Simulation summary

trigonal CaHfCl6 [#163] was studied in r2SCAN+rVV10 shifted to the HSE06 gap, where its index of refraction at 589 nm for light polarized perpendicular to the c-axis equals 1.81 and its RI at 589 nm (along c) equals 1.79. Within r2SCAN+rVV10 shifted to the HSE06 gap, monoclinic Rb2HgTcCl6 [#12] is found to have a refractive index nb at 589 nm of 1.83, a refractive index n for 589 nm light polarised nearly normal to the b–c plane of 1.85 and a n(589 nm) at 3° from c of 2.01. Within r2SCAN+rVV10 shifted to the HSE06 gap, orthorhombic Rb2MoSe4 [#62] is found to have a refractive index na at 589 nm of 3.78, a refractive index nb at 589 nm of 3.42 and a RI at 589 nm (along c) of 3.87. Within r2SCAN shifted to the HSE06 gap, Pb2UO2(TeO3)3 [P21/c] is found to have an index of refraction at 8° to the a-axis for a wavelength of 589 nm of 2.15, a refractive index n for 589 nm light polarised almost normal to the a–b plane of 2.19 and a refractive index nb at 589 nm of 2.20.